DFT results

Crystal  System  Functional  Remark  Result
reaction H2* → 2 H* on Ru(0001) precovered with 1.3 cymene per nm²  1.59 nm² cell, cymene: p-cymene  RPBE//rev-vdW-DF2  any barrier to entering the layer is left out; the top lies below the separated reactants or products  energy of the transition state relative to the gas-phase reactant -0.21 eV
dissociation of adsorbed AlH$_3$(N(CH$_3$)$_3$) into adsorbed AlH$_3$ and adsorbed N(CH$_3$)$_3$ on Mo(110) with 8.0 Cl nm⁻² preadsorbed  surface cell area 1.12 nm²  RPBE//rev-vdW-DF2  the barrier may be too high, as the path starts above the reactants' lowest state; the layer rearranges into a higher form than its reference, and a lower one may exist; only an estimate, as no saddle converged  energy of the transition state relative to the gas-phase reactant 1.24 eV
the reaction Si2H6* → SiH3SiH2* + H* on Rh(111) precovered with 11.9 F per nm²  1.01 nm² cell  r2SCAN+rVV10//rev-vdW-DF2  the same calculation in rev-vdW-DF2 missed its lab check on clean surfaces' barriers; the saddle has no imaginary mode on a rigid slab; the slab's lower magnetic state isn't used; a reactant or product has no intact minimum  energy of the transition state relative to the gas-phase reactant -1.21 eV
reaction Ir(C2H4)2(Cp)* → Ir(C2H4)2* + (Cp)* on Ir(111) precovered with 1.2 (Cp) per nm²  surface cell area 1.61 nm²  r2SCAN+rVV10//rev-vdW-DF2  the same calculation in rev-vdW-DF2 missed its lab check on clean surfaces' barriers; any barrier to entering the layer is left out; DFT didn't follow the whole path  energy of the transition state relative to the gas-phase reactant -0.19 eV
reaction Ti(N(CH3)2)4* → Ti(CH3NCH2)(N(CH3)2)3* + H* on Si-terminated C54-TiSi2(111) precovered with 13.2 H per nm²  surface cell area 1.82 nm²  RPBE//rev-vdW-DF2  the layer has a lower arrangement that the search missed; the surface itself rearranges; counts from the reactant's rearranged layer; the search may have missed a lower arrangement of the layer; may include a further rebuilding of the surface; any barrier to entering the layer is left out  energy of the transition state relative to the gas-phase reactant 2.49 eV
elementary step NbF$_5$* → NbF$_4$* + F* on the Si termination of NbSi$_2$(10-12) at 9.8 nm⁻² H precoverage  surface cell area 1.53 nm²  optB88-vdW//rev-vdW-DF2  the same calculation in rev-vdW-DF2 missed its lab check on clean surfaces' barriers; the layer rearranges into a higher form than its reference, and a lower one may exist  energy of the transition state relative to the gas-phase reactant -0.20 eV
reaction NiCp2* → Ni(Cp)* + (Cp)* on Ni/Si-terminated NiSi(111) precovered with 1.3 (Cp) per nm²  surface cell area 1.54 nm²  r2SCAN+rVV10//rev-vdW-DF2  the same calculation in rev-vdW-DF2 missed its lab check on clean surfaces' barriers; any barrier to entering the layer is left out; the saddle is mainly another motion than the bond's breaking  energy of the transition state relative to the gas-phase reactant -0.28 eV
the reaction CoCp(CO)2* → Co(cyclo[CCHCHCHCH])(CO)2* + H* on Co/Si-terminated CoSi(100) precovered with 14.1 Si per nm²  1.56 nm² cell  RPBE//rev-vdW-DF2  the barrier may be too high, as the path starts above the reactants' lowest state; the surface itself rearranges  energy of the transition state relative to the gas-phase reactant 1.34 eV
reaction SiHCl$_3$* → SiCl$_3$* + H* on Si-terminated CoSi$_2$(111) precovered with 3.4 acac per nm²  1.49 nm² cell, acac: acetylacetonate  RPBE//rev-vdW-DF2  the layer has a lower arrangement that the search missed; counts from the reactant's rearranged layer; the barrier may be too low, as DFT didn't follow the whole path; a lower path may have been missed  energy of the transition state relative to the gas-phase reactant 3.18 eV
the reaction CH4* → CH3* + H* on Al-terminated γ-TiAl(110) precovered with 10.2 CH3 per nm²  1.37 nm² cell  RPBE//rev-vdW-DF2  the layer has a lower arrangement that the search missed; the surface itself rearranges; counts from the reactant's rearranged layer; may include a further rebuilding of the surface  energy of the transition state relative to the gas-phase reactant 3.04 eV; energy of the transition state less that on the clean surface, both relative to the gas 1.24 eV
the reaction SiH2Cl2* → SiH2Cl* + Cl* on Si-terminated MnP-type RhSi(011) (axes b < a < c) precovered with 10.1 F per nm²  1.58 nm² cell  r2SCAN+rVV10//rev-vdW-DF2  the same calculation in rev-vdW-DF2 missed its lab check on clean surfaces' barriers; the layer has a lower arrangement that the search missed; the surface itself rearranges; counts from the reactant's rearranged layer; the top may be too high, as its layer is in a higher form than the reactant's; may include a further rebuilding of the surface; any barrier to entering the layer is left out; only an estimate, as no saddle converged  energy of the transition state relative to the gas-phase reactant -0.24 eV
SiF2I2(a) → SiFI2(a) + F(a) on the Si-terminated (110) face of Mo5Si3  -  RPBE//rev-vdW-DF2  the path may rise further; only an estimate, as no saddle converged; the top lies below the separated reactants or products  energy of the transition state relative to the gas-phase reactant 0.47 eV
surface reaction Si$_2$H$_6$_ad → SiH$_3$SiH$_2$_ad + H_ad on Si-terminated MoSi$_2$(112) (tetragonal phase) in the presence of 6.5 coadsorbed Br per nm²  surface cell area 1.24 nm²  r2SCAN+rVV10//rev-vdW-DF2  the same calculation in rev-vdW-DF2 missed its lab check on clean surfaces' barriers; the layer has a lower arrangement that the search missed; the surface itself rearranges  energy of the transition state relative to the gas-phase reactant 0.49 eV
the reaction Ru(Me-amd)2(CO)2* → Ru(CH3NC(CH3)NCH2)(Me-amd)(CO)2* + H* on Al-terminated RuAl(100) precovered with 22.3 Ru per nm²  1.61 nm² cell, Me-amd: N,N'-dimethylacetamidinate  optB88-vdW//rev-vdW-DF2  the same calculation in rev-vdW-DF2 missed its lab check on clean surfaces' barriers; the search may have missed a lower arrangement of the layer  energy of the transition state relative to the gas-phase reactant -6.00 eV
surface reaction SiCl$_4$_ad → SiCl$_3$_ad + Cl_ad on Si-terminated WSi$_2$(112) (tetragonal phase) in the presence of 6.4 coadsorbed Br per nm²  surface cell area 1.24 nm²  RPBE//rev-vdW-DF2  the layer has a lower arrangement that the search missed; the surface itself rearranges; counts from the reactant's rearranged layer; the top may be too high, as its layer is in a higher form than the reactant's  energy of the transition state relative to the gas-phase reactant 3.56 eV